First-principles data

Calculations on the reactant-complex minimum on the gas-phase potential energy surface for the oxidative addition IrH(PF3)3 + CH3OH → IrH2(CH3O)(PF3)3 (2S+1 = 1) with PW6B95-D3(BJ)//ωB97X-D3(BJ) (remark: not checked against measurements; strong spin-orbit coupling is left out) yield an enthalpy at 298 K relative to the separated reactants of -29.3 kJ/mol. Calculations on a Si atom (bonded to 4 F, and to O of the surface) of intact adsorbed SiF4 on bare monoclinic HfO2(-111) (coverage 0.76 per nm²) with r2SCAN ΔSCF on r2SCAN+rVV10 geometries (remark: not checked against measurements; at best metastable, as a reacted form is lower) yield a core-level Si 2p3/2 binding-energy shift (relative to Si bonded to 4 F in gaseous SiF4) of -2.94 eV, an initial-state part of the Si 2p3/2 shift (relative to Si bonded to 4 F in gaseous SiF4) of -0.90 eV and a final-state (screening) part of the Si 2p3/2 shift (relative to Si bonded to 4 F in gaseous SiF4) of -2.04 eV. With PBEsol ΔSCF on HSE06 geometries, we obtain for a Ga atom (bonded to 3 N at 1.93 to 1.95 Å and 1 O at 1.94 Å; bonded to the added O; 1.6 Å into the Al0.25Ga0.75N from the interface at the N face (000-1) of Al0.25Ga0.75N) at an N dangling bond (backed by two Ga and one Al) with O in place of the N (charge 0; 1.2 Å into the Al0.25Ga0.75N from the interface at the N face (000-1) of Al0.25Ga0.75N) in a stack of Al2O3 on (0001) Al0.25Ga0.75N (remark: atoms' shifts narrowly missed their lab check; one small model of the interface; the glass has partly ordered) a core-level Ga 2p binding-energy shift (relative to the mean line inside the Al0.25Ga0.75N without the defect) of 0.32 eV, an initial-state part of the Ga 2p shift (relative to the mean line inside the Al0.25Ga0.75N without the defect) of 0.14 eV and a final-state (screening) part of the Ga 2p shift (relative to the mean line inside the Al0.25Ga0.75N without the defect) of 0.18 eV. Calculations on gaseous BMe2Ph (name: dimethyl(phenyl)borane) with binary-encounter-Bethe (BEB) theory on G0W0 levels//ωB97X-D3(BJ) (remark: not checked against measurements) yield an electron-impact ionization rate coefficient (Maxwellian electrons, kT = 2 eV) of 6.4e-16 m³/s, an electron-impact ionization rate coefficient (Maxwellian electrons, kT = 3 eV) of 5e-15 m³/s, an electron-impact ionization rate coefficient (Maxwellian electrons, kT = 5 eV) of 3.2e-14 m³/s and an electron-impact ionization rate coefficient (Maxwellian electrons, kT = 10 eV) of 1.6e-13 m³/s. With PBEsol on r2SCAN geometries, we obtain for interstitial Rh in amorphous GeSe (lowest-energy site per supercell, averaged over supercells) (remark: not checked against measurements; a learned potential made the glass) a transition level above valence band (+3/+1) of 0.01 eV. With rev-vdW-DF2, we obtain for Mo(CH2CHCH2)4 adsorbed on Mo(110) precovered with 11.4 O per nm² (1.75 nm² cell) (remark: the layer has a lower arrangement that the search missed) a net Bader charge on the adsorbate of 0.23 e, a work function change on adsorption of -1.35 eV and a highest harmonic wavenumber of the adsorbate of 3179 cm-1. Calculations on an O atom (bonded to 1 In and 2 Zn; 1.98 Å from the defect) at interstitial H (charge -1; as a hydroxyl; nearest metals Zn at 2.4 Å, Zn at 2.5 Å, Zn at 2.8 Å, Zn at 2.8 Å and Zn at 2.8 Å) in amorphous oxide of In and Zn in the atomic ratio 1:1 with HSE06 on r2SCAN geometries (remark: such values missed their lab check; a learned potential made the glass; it may ionize in a larger cell; metals trap two of the electrons, and in HSE06 such forms are almost never as stable as charge +1) yield a quadrupole coupling C_Q of ¹⁷O of 4.52 MHz. Calculations on the band of the antisymmetric Si-C stretch of CH3 bonded to Si (mixed with the rock of CH3 bonded to Si; the lower in wavenumber of 2 such; one mode per cell) at the reacting site after the step SiMe3Cl → SiMe3* + Cl* on bare Si(100), with buckled dimers (p(2×2)) (1.2 nm² cell) with rev-vdW-DF2 (remark: not checked against measurements; the product may have lower forms) yield an infrared intensity (per cell, field normal to the surface) of 0.5 km/mol. With rev-vdW-DF2//r2SCAN+rVV10, we obtain for the etch step *OH + *OH → *O + H2O(g) (H2O forming from OH and a neighbouring OH; once the site has reacted with 2 HF) on bare m-ZrO2(-111) surface (in-plane supercell area: 1.33 nm2) (remark: not checked against measurements; a better way to the gas may need less; the initial surface may have a lower form) an overall barrier (largest rise from any state to a later one, desorption included) of 2.57 eV. With rev-vdW-DF2//r2SCAN+rVV10, we obtain for the reaction MeOH → OMe* + H* (dissociative adsorption) on bare m-WO3(001) (1.08 nm² simulation cell) (remark: not checked against measurements) an adsorption energy before reaction (negative if bound) of -1.18 eV, a reaction energy (from the separated reactants to the product) of -0.06 eV and a reaction energy (from the separated reactants to the product, at the best site found) of -0.30 eV. Calculations on the F-43m GaP host with cadmium incorporated at 1.56% of the gallium lattice positions (3.9×10²⁰ cm⁻³) (neutral dopants in a periodic supercell, undoped r2SCAN lattice parameters, without SOC) with DFT-r2SCAN (remark: not checked against measurements) yield an energy of the conduction valley at L relative to the band edge (undoped host) of 0.184 eV, a change on doping in the energy of the conduction valley at L relative to the band edge of -0.005 eV, an energy of the conduction valley at Γ relative to the band edge (undoped host) of 0.486 eV and a change on doping in the energy of the conduction valley at Γ relative to the band edge of -0.013 eV. With optB88-vdW//rev-vdW-DF2, we obtain for the reaction SiI2* → SiI* + I* on Mo/Si-terminated tetragonal MoSi2(110) (remark: not checked against measurements) a reaction energy (each species adsorbed separately) of -0.27 eV.